Simulation summary

When Ag_Sn in rutile tin(IV) oxide in P42/mnm (charge -1, spin 1, about D2h symmetry, nucleus: Sn with 6 O at 2.02 to 2.08 Å, 3.71 Å from the atom with the most spin, mean of 4 alike) is calculated with HSE06 (remark: the isotropic part lacks core polarization), the isotropic component of the tin-119 hyperfine tensor is 19.1 MHz and the anisotropic ¹¹⁹Sn hyperfine coupling constant b (A∥ = a + 2b) is -2.30 MHz.